Computed values

* In2AlN2As (space group P3m1), -1% biaxial strain in the (0001) plane: DFT (PBEsol) (remark: doubtful) strain energy E_s 2.070 meV/atom
* BaMgAg2Al (space group I-4m2), +0.5% uniaxial strain along [110]: MACE-MPA-0 (machine-learned potential) strain energy E_s 0.057 meV/atom, σ_uniaxial (tensile > 0) 0.145 GPa
* CSi5 (space group R32), -0.5% biaxial strain in the (0001) plane: DFT (PBEsol) strain energy E_s 0.726 meV/atom, ⟨σ_∥⟩ (tension positive) -1.432 GPa
* TiFe2Al (space group P4/mmm), -2.25% biaxial strain in the (100) plane, other dimensions held: EAM (force field) strain energy E_s 9.498 meV/atom, ⟨σ_∥⟩ (tension positive) -5.467 GPa